Computed values

optPBE-vdW gives CaIr3B [#221] a density of states within about 0.2 eV of the Fermi level of 0.432 states/eV per atom. r2SCAN predicts that Mo2Al [#69] has a density of states within about 0.2 eV of the Fermi level of 0.590 states/eV per atom, a mean Fermi velocity of 5.691 10⁵ m/s, a Drude plasma energy (mean over directions) of 6.082 eV and a resistivity times mean free path, ρλ (mean over directions) of 8.446 10⁻¹⁶ Ω m². r2SCAN+SOC predicts that CoNiAl2 [#123] has a density of states within about 0.2 eV of the Fermi level of 0.250 states/eV per atom, a largest spin moment on one atom of 0.980 μB and a largest orbital moment on one atom, in size of 0.029 μB. r2SCAN predicts that Mg2Pd3Sb [#164] (under biaxial strain of +2.4% in the (0001) plane, other dimensions fixed) has a density of states within about 0.2 eV of the Fermi level of 0.338 states/eV per atom and a mean in-plane stress, positive in tension of 5.546 GPa. rev-vdW-DF2 gives CoNi2Cu [R-3m] a density of states within about 0.2 eV of the Fermi level of 1.096 states/eV per atom, a mean Fermi velocity of 3.042 10⁵ m/s, a spin polarisation near the Fermi level of -67.71 % and a largest spin moment on one atom of 1.634 μB. vdW-DF-cx gives AlNiCu [#99] a density of states within about 0.2 eV of the Fermi level of 0.511 states/eV per atom. r2SCAN predicts that ScMoV4 [#216] (at the lattice parameters of ScMoCr4) has a density of states within about 0.2 eV of the Fermi level of 1.653 states/eV per atom. LDA predicts that NbAu [#67] has a density of states within about 0.2 eV of the Fermi level of 0.562 states/eV per atom, a mean Fermi velocity of 5.499 10⁵ m/s, a shear modulus (Hill average) of 38.49 GPa, a Young's modulus (Hill average) of 108.5 GPa, a Poisson's ratio (Hill average) of 0.409 and a longitudinal speed of sound in a polycrystal of 4.186 km/s. PBEsol gives HfCr2N [P4/nmm] a density of states within about 0.2 eV of the Fermi level of 0.528 states/eV per atom, a shear modulus (Hill average) of 70.81 GPa, a Young's modulus (Hill average) of 195.1 GPa, an elastic constant C11 of 495.7 GPa, an elastic constant C12 of 204.1 GPa and an elastic constant C13 of 136.6 GPa. PBEsol predicts that MgSn [#187] (at the lattice parameters of InSn) has a density of states within about 0.2 eV of the Fermi level of 0.489 states/eV per atom, a Drude plasma energy (mean over directions) of 9.402 eV, a Drude plasma energy (in the basal plane) of 9.268 eV, a Drude plasma energy (along c) of 9.665 eV, a resistivity times mean free path, ρλ (mean over directions) of 7.695 10⁻¹⁶ Ω m² and a resistivity times mean free path, ρλ (in the basal plane) of 8.099 10⁻¹⁶ Ω m². HISS gives Fe5Ni [#123] (uniaxially strained by +3% along [001]) (remark: not the ground state; doubtful: the cell isn't fully relaxed) a density of states within about 0.2 eV of the Fermi level of 0.385 states/eV per atom, a spin polarisation near the Fermi level of -41.48 %, a largest spin moment on one atom of 3.212 μB, an energy relative to the unstrained cell of -4.374 meV/atom and a uniaxial stress, positive in tension of 1.797 GPa. PBEsol+SOC predicts that CoFeB2 [#38] has a density of states within about 0.2 eV of the Fermi level of 0.661 states/eV per atom, a largest spin moment on one atom of 0.965 μB and a largest orbital moment on one atom, in size of 0.025 μB. HSE06 gives Ta2MoSe4Te2 [P3m1] (-2.4% uniaxial strain along [11-20]) a density of states within about 0.2 eV of the Fermi level of 0.536 states/eV per atom. PBEsol predicts that Ta3WCo2 [#42] (under biaxial strain of +1.5% in the (001) plane, other dimensions fixed) has a density of states within about 0.2 eV of the Fermi level of 0.883 states/eV per atom, an energy relative to the unstrained cell of 11.29 meV/atom and a mean in-plane stress, positive in tension of 7.890 GPa. HSE06 predicts that VNi [#11] (+1.6% strain along [010], no Poisson relaxation) has a density of states within about 0.2 eV of the Fermi level of 0.810 states/eV per atom, a mean Fermi velocity of 3.613 10⁵ m/s, an energy relative to the unstrained cell of 3.734 meV/atom and a uniaxial stress, positive in tension of 6.133 GPa. PBEsol predicts that Nb2Si [#194] has a density of states within about 0.2 eV of the Fermi level of 0.846 states/eV per atom, a Drude plasma energy (mean over directions) of 4.916 eV, a Drude plasma energy (in the basal plane) of 4.913 eV, a Drude plasma energy (along c) of 4.921 eV, a resistivity times mean free path, ρλ (mean over directions) of 9.657 10⁻¹⁶ Ω m² and a resistivity times mean free path, ρλ (in the basal plane) of 8.879 10⁻¹⁶ Ω m².